Ti3Ag5 (Amm2, no. 38) by HSE12 → magnetic moment 0.6 μB per atom
FeBe3 (P4/mmm) by PBEsol (remark: not the ground state) → magnetic moment 0.0 μB per atom
Pd5Ni (P4/mmm, no. 123) by r2SCAN+SOC → magnetic moment 0.5 μB per atom
Li2MoOF5 (Cm, no. 8) by r2SCAN → magnetic moment 0.1 μB per atom